ZrO2 in the tetragonal P42/nmc structure with Al replacing 6.25% of the cations, charge-balanced by vacancies on 1.56% of the O sites, +1% biaxial strain relative to the polar phase's (111) plane, lowest-energy orientation for this phase, one Zr30Al2O63 SQS cell
functional: r2SCAN+rVV10
Q_Bader(Al), mean: 2.58 e
Q_Bader(Zr), mean: 2.69 e
Q_Bader(O), mean: -1.36 e

transition state 1 of the reaction in which water, aided by H3PO4, splits the Si–O bond of the SiO2 cluster model Si(OH)3-OSiF3 in aqueous solution, 3 further explicit waters, etchant at 1 mol/L, associative path; at this point: Si-O forms
functional: ωB97M-V/SMD//B3LYP-D4
WBI of the Si–O bond to the leaving group: 0.59
IAO atomic charge at the Si centre: 1.92 e
charge of the departing O atom in the intrinsic atomic orbital basis: -1.03 e
Wiberg bond order of the Si–O bond being formed: 0.20

bond scission of adsorbed CH3C(CH2)CHC(CH3)CH2O that gives CH3C(CH)CHC(CH3)CH2O* and H* on ruthenium (10-11)
functional: RPBE//rev-vdW-DF2
activation barrier relative to the adsorbed reactant: 0.56 eV

P42/nmc HfO2 containing 12.5 cation% Gd, 6.25 cation% Ti and compensating vacancies on 3.12% of O sites, fully relaxed, single Hf26Gd4Ti2O62 SQS
functional: GGA-PBEsol
remark: the same calculation in r2SCAN+rVV10 missed its lab check; the tetragonal cell is distorted, and is tetragonal only on average; nearer to cubic than to tetragonal
mean static k value at fixed strain: 24.6
smallest principal component of the clamped static dielectric tensor: 21.6
intermediate principal component of the static permittivity tensor (clamped): 25.3
highest principal static k value at fixed strain: 26.8